Simulation summary

formula; symmetry; case; method; result
Y4C7; #14; (0 0 1) slab, Y-terminated, with 2 C beneath; r2SCAN; Y surface-atom displacement along the outward normal, referenced to the slab center -0.19 Å
Y211 (BaY2CuO5); #62; (1 0 0) slab, YO2-terminated, with BaO beneath; r2SCAN; "Y surface-atom displacement along the outward normal, referenced to the slab center -0.24 Å; O surface-atom displacement along the outward normal, referenced to the slab center -0.11 Å"
Bi2InS4; Pbam; (100) surface, ending in Bi over S, S and In; r2SCAN; Bi surface-atom displacement along the outward normal, referenced to the slab center -0.02 Å
Ag3TaTe2Se2; #35; (1 1 0) slab, terminated by a half layer of Ag, with Te beneath; r2SCAN+rVV10; Ag surface-atom displacement along the outward normal, referenced to the slab center -0.27 Å
SmAsS; #62; (0 0 1) slab, As-terminated, with SmS beneath; r2SCAN; As surface-atom displacement along the outward normal, referenced to the slab center -0.18 Å
Nb5Se4; #87; (1 0 0) slab, Se-terminated, with Nb beneath; r2SCAN; Se surface-atom displacement along the outward normal, referenced to the slab center 0.41 Å
bismuth selenide (Bi2Se3); #11; (1 0 0) slab, Se-terminated, with BiSe beneath; r2SCAN+rVV10; Se surface-atom displacement along the outward normal, referenced to the slab center -0.02 Å
A15 V3Co; -; (1 0 0) slab, terminated by a half layer of V, with V2Co beneath; r2SCAN; V surface-atom displacement along the outward normal, referenced to the slab center -0.15 Å
Bi2Si3O9; #176; (10-11) slab, SiO-terminated, with O beneath; r2SCAN; "Si surface-atom displacement along the outward normal, referenced to the slab center -1.21 Å; O surface-atom displacement along the outward normal, referenced to the slab center 0.12 Å"
La3Ag; #123; (1 0 0) slab, terminated by a half layer of La, with LaAg beneath; r2SCAN; La surface-atom displacement along the outward normal, referenced to the slab center -0.24 Å
PdAuBi2; #164; (10-10) slab, Bi-terminated, with PdAu beneath; r2SCAN; Bi surface-atom displacement along the outward normal, referenced to the slab center -0.20 Å
Ca4MgSe5; R-3m; (10-17) surface, ending in half a plane of Mg over Se; r2SCAN+rVV10; Mg surface-atom displacement along the outward normal, referenced to the slab center -0.70 Å
R-niobium pentoxide; -; (1 0 0) slab, O-terminated, with NbO beneath; r2SCAN; O surface-atom displacement along the outward normal, referenced to the slab center -0.10 Å
CaSi(PO4)2; #12; (0 0 1) slab, terminated by a half layer of Ca, with O beneath; r2SCAN; Ca surface-atom displacement along the outward normal, referenced to the slab center -0.40 Å
LaNi2Si; R-3m; (10-14) surface, ending in Ni over LaSi; r2SCAN; Ni surface-atom displacement along the outward normal, referenced to the slab center -0.34 Å
In2GeS4; #62; (0 0 1) slab, S-terminated, with S beneath; r2SCAN; S surface-atom displacement along the outward normal, referenced to the slab center 0.07 Å
zirconium diantimonide (ZrSb2); #58; (1 0 0) slab, Sb-terminated, with Zr beneath; r2SCAN; Sb surface-atom displacement along the outward normal, referenced to the slab center 0.09 Å
chalcostibite-type copper antimony diselenide; -; (1 0 0) slab, terminated by 2 Se, with Sb beneath; r2SCAN+rVV10; Se surface-atom displacement along the outward normal, referenced to the slab center 0.13 Å
Zn2Ti3O8; #12; (1 1 0) slab, O-terminated, with O and Zn beneath; r2SCAN; O surface-atom displacement along the outward normal, referenced to the slab center 0.00 Å
La3VO6; #36; (1 1 0) slab, O-terminated, with La, O and V beneath; r2SCAN+U; O surface-atom displacement along the outward normal, referenced to the slab center -0.31 Å
BaMn2F6; #162; (10-10) slab, terminated by 2 F, with Mn beneath; r2SCAN+U; F surface-atom displacement along the outward normal, referenced to the slab center -0.04 Å
CdBeTe2; #26; (0 1 0) slab, Cd-terminated, with Te beneath; r2SCAN+rVV10; Cd surface-atom displacement along the outward normal, referenced to the slab center -0.60 Å
B6C; R-3m; (0001) surface, ending in 3 B over C; r2SCAN; B surface-atom displacement along the outward normal, referenced to the slab center -0.34 Å
Cu3PSe2S2; #31; (0 1 0) slab, Cu2S2-terminated, with CuPSe beneath; r2SCAN; "S surface-atom displacement along the outward normal, referenced to the slab center 0.08 Å; Cu surface-atom displacement along the outward normal, referenced to the slab center -0.67 Å"
Sr2Cu2O5; #55; (1 1 0) slab, O-terminated, with Cu beneath; r2SCAN; O surface-atom displacement along the outward normal, referenced to the slab center 0.09 Å
Cd4SeS3; #160; (11-20) slab, Cd4SeS3-terminated, with Cd4SeS3 beneath; r2SCAN+rVV10; "Se surface-atom displacement along the outward normal, referenced to the slab center 0.42 Å; S surface-atom displacement along the outward normal, referenced to the slab center 0.09 Å"
ZrMoSi; #62; (1 0 1) slab, ZrSi-terminated, with Zr beneath; r2SCAN; "Zr surface-atom displacement along the outward normal, referenced to the slab center -0.15 Å; Si surface-atom displacement along the outward normal, referenced to the slab center -0.01 Å"
ZrFe2Si2; #139; (0 0 1) slab, terminated by a half layer of Zr, with Si beneath; r2SCAN; Zr surface-atom displacement along the outward normal, referenced to the slab center -0.45 Å
Zr3Se; #86; (1 0 0) slab, Zr-terminated, with Se beneath; r2SCAN; Zr surface-atom displacement along the outward normal, referenced to the slab center -0.27 Å
TaRuP; #62; (2 1 0) slab, P-terminated, with Ta beneath; r2SCAN; P surface-atom displacement along the outward normal, referenced to the slab center -0.01 Å
V6GeSb; #200; (1 1 0) slab, terminated by a half layer of GeSb, with 2 V beneath; r2SCAN; "Sb surface-atom displacement along the outward normal, referenced to the slab center 0.09 Å; Ge surface-atom displacement along the outward normal, referenced to the slab center -0.19 Å"
α-titanium; -; (10-11) slab, Ti-terminated, with Ti beneath; r2SCAN; Ti surface-atom displacement along the outward normal, referenced to the slab center -0.09 Å